Simulation summary

crystal & space group & system & theory & remark & result \\
\hline
CaLaAgSeTe2 & Cmcm & on the lattice of SrLaAgSeTe2 & DFT-r2SCAN & without LO-TO splitting & ω$_{max}$(Γ) 153 1/cm \\
Sr4BaS5 & I4/mmm & - & DFT-PBEsol & - & static k value 12.6 \\